crystal  system  theory  remark  result
the reaction BHCl2* → BCl2* + H* on Rh(100)  -  harmonic transition-state theory on r2SCAN+rVV10//rev-vdW-DF2  the same calculation in rev-vdW-DF2 missed its lab check on barriers; the saddle is mainly another motion than the bond's breaking; further bonds break past the saddle  log10 of the forward rate constant in s⁻¹ at 200 °C 12.7; log10 of the forward rate constant in s⁻¹ at 300 °C 12.7; log10 of the forward rate constant in s⁻¹ at 400 °C 12.7; log₁₀(k_−1/s⁻¹), reverse step, per site with θ = 1 for each reacting adsorbate, T = 300 °C 9.5; log10 of the reactive sticking probability at 300 °C 0.0
reaction Ir(C2H4)2(acac)* → Ir(CH3C(O)CHC(CH2)O)(C2H4)2* + H* on Ir(100)  acac: acetylacetonate  harmonic transition-state theory on rev-vdW-DF2  this method missed its lab check on barriers; it probably has a faster way to split  log10 of the forward rate constant in s⁻¹ at 200 °C 8.0; log10 of the forward rate constant in s⁻¹ at 300 °C 8.9; log10 of the forward rate constant in s⁻¹ at 400 °C 9.5; log10 of the reactive sticking probability at 300 °C 0.0